Simulation summary

Formula, Symmetry, System, Method, Remark, Principal ²⁹Si hyperfine value (smallest in size) [MHz], Principal ²⁹Si hyperfine value (middle in size) [MHz], Principal ²⁹Si hyperfine value (largest in size) [MHz]
diamond cubic Si, Fd-3m, "Sb_Si–Au_Si, charge +1, spin 1/2, about Cs symmetry, nucleus: Si with 4 Si at 2.35 to 2.37 Å, 7.81 Å from the atom with the most spin, mean of 2 alike", HSE06 hybrid DFT, the ground state is unsure; the isotropic part lacks core polarization, -6.97, -7.36, -14.1
4H-SiC, -, "S_C–B_Si, 4H polytype, charge 0, spin 1/2, on the hexagonal site of C and the hexagonal site of Si, about Cs symmetry, nucleus: Si with 3 C at 1.83 to 1.84 Å and 1 S at 2.23 Å, with the most spin", HSE06 hybrid DFT, the cell is far too small for this state; sensitive to the k-mesh; the isotropic part lacks core polarization, -10.9, -11.1, -54.9
zincblende Si₀.₅Ge₀.₅, -, "Ag_Si defect, an ordered alloy, charge -1, spin 1, about C3v symmetry, nucleus: Si with 4 Ge at 2.39 to 2.41 Å, 3.9 Å from the atom with the most spin, mean of 6 alike", HSE06 hybrid DFT, the ground state is unsure; the isotropic part lacks core polarization, -3.50, -4.14, -9.86
beta-Si3N4, P63/m, "Si on N's site next to Ti on Si's site, charge +3, spin 1, on the N site with 3 Si at a mean 1.74 Å, about Cs symmetry, nucleus: Si with 3 N at 1.70 to 1.75 Å, 2.71 Å from the atom with the most spin, mean of 2 alike", HSE06 hybrid DFT, the isotropic part lacks core polarization, -6.31, -6.99, -14.0